At the Boltzmann equation in the hybrid HSE06 level, α-copper(II) orthovanadate [P1̄, No. 2] (remark: without scattering by spins) shows a ratio of the best direction's lattice thermal conductivity to the worst's at 300 K by the Boltzmann equation in HSE06 of 5.06, a lattice thermal conductivity in its worst direction at 300 K by the Boltzmann equation in HSE06 of 2.34 W/(m K) and a mean lattice thermal conductivity in HSE06 at 300 K of 7.07 W/(m K).
According to r2SCAN meta-GGA, a Zr₃AlC₄(211) slab [Pm3̄m, No. 221] has a surface energy of 1.8 J/m2.
According to HSE06 hybrid DFT, Li2SrSnTe4 [I-42m] has a net moment of 0.0 μB/atom.
According to Boltzmann equation in r²SCAN, Y₄Al₂O [I4/mmm, No. 139] (remark: without scattering by electrons; metallic, and in good metals electrons carry most of the heat; the lattice part leaves out scattering by electrons, so may be too high) has an electronic thermal conductivity by Wiedemann Franz at 300 K (PBEsol) of 8.30 W/(m K), a ratio of the best direction's lattice thermal conductivity to the worst's at 300 K by the Boltzmann equation in r2SCAN of 2.83, a lattice thermal conductivity in its worst direction at 300 K by the Boltzmann equation in r2SCAN of 1.18 W/(m K), a mean lattice thermal conductivity at 300 K by the Boltzmann equation in r2SCAN of 2.61 W/(m K) and a mean lattice thermal conductivity in r2SCAN at 300 K in grains of 20 nm of 1.16 W/(m K).
At the r²SCAN+rVV10 level, CuAu-I InAlAs₂ shows an energy of formation of -0.5 eV/atom.
At the HSE06, with r²SCAN's spin-orbit correction level, strontium squarate (SrC₄O₄) [I4/mcm, No. 140] (wavelength: 213, thickness: 1200, diameter: 40, bias: 3, gap: HSE06, bands: semilocal) shows a calculated band gap in the photodiode of 3.90 eV.
At the r2SCAN meta-GGA level, HfTaC2 [R-3m] shows a ratio of the second-greatest to the greatest of the three principal plasma energies of 0.96, a share of sunlight that a flat surface absorbs of 44 %, a transmittance of daylight through a film 10 nm thick of 59 %, a plasmonic quality −ε1/ε2 at 633 nm of 0.04, a reflectance at 633 nm of 32 % and a contrast of the reflectance between polarisations at 633 nm of 1 points.
At the DD-RSH-CAM with spin-orbit coupling level, LaBi5O9 [Cm] shows a calculated excess of the least direct gap over the band gap by DD-RSH-CAM of 0.02 eV.
At the the Boltzmann equation for a metal (r²SCAN, scaled by Ziman's formula, with PBEsol's spin-orbit correction) level, Hf₃Ru₂ [I4/mmm, No. 139] (spin-orbit: if heavy) shows a phonon-limited resistivity at 77 K by Ziman's formula in r2SCAN, with any correction for spin-orbit coupling of 3.26 μΩ cm.
According to isotropic Eliashberg theory in r²SCAN, Cu₂TeBr [P4mm, No. 99] has a superconducting temperature by isotropic Eliashberg theory of 0.3 K.
According to r2SCAN meta-GGA, Hf₂ZrGeO₈ [I4̄2m, No. 121] has a largest harvesting figure e31,f²/ε of 134.2 GPa.
As measured, FeMoO4 (phase not stated) has a formation enthalpy of -1075 kJ/mol (298 K). At the r2SCAN meta-GGA level, iron(II) molybdate (FeMoO₄) [P1̄, No. 2] shows an energy of formation of -1.9 eV/atom.